DFT results

| compound | symmetry | theory | result | measured |
|---|---|---|---|---|
| V5O6 | Cm | HSE06 hybrid DFT | maximum on-site magnetic moment 2.16 Bohr magnetons; spontaneous magnetization 0.10 T; min(E_non-FM) − EFM -196 meV per magnetic atom | - |
| Cu3S2 (copper sulfide) | R-3m, no. 166 | DFT (PBEsol) | shear modulus of elasticity 24 GPa; tensile modulus 67 GPa | - |
| Ce2Ac2O7 (cerium actinium oxide) | Fd-3m, no. 227 | r2SCAN+rVV10 | ρ_calc 7.67 g/cm³; energy relative to competing phases -14 meV/atom; atomization energy per atom 7.04 eV per atom | - |
| LaPd3Si2 | P6/mmm | r2SCAN meta-GGA | K0 139 GPa | - |
| Ba2ZnSe3 (barium zinc selenide) | Pnma, no. 62 | r2SCAN+rVV10 | E_form -1.89 eV per atom | - |
| SrNiCu4 intermetallic | Cmmm, no. 65 | r2SCAN meta-GGA | net spin moment 0.00 μ_B/atom | - |
| ScZrIrPtSb2 | R3m | HSE06 hybrid DFT | V/N 21.0 Å^3/atom | - |
| Mn2FeN3 (manganese iron nitride) | C2/c, no. 15 | r2SCAN meta-GGA | maximum on-site magnetic moment 3.30 Bohr magnetons; spontaneous magnetization 0.00 T; min(E_non-FM) − EFM -266.6 meV per magnetic atom | - |
| KMoO3(OH) | P212121, no. 19 | r2SCAN meta-GGA | K0 21 GPa | - |
| In3GaSeS5 | P3m1 | r2SCAN meta-GGA | E_form -0.73 eV per atom | - |
| NiCu12Ga3 intermetallic | P63/mmc, no. 194 | r2SCAN meta-GGA | net spin moment 0.00 μ_B/atom | - |
| ZnMoTeO6 | P21212, no. 18 | r2SCAN+D4 | ρ_calc 5.38 g/cm³; energy relative to competing phases 7 meV/atom | density = 5.412 g/cm³ (orthorhombic, from X-ray cell) |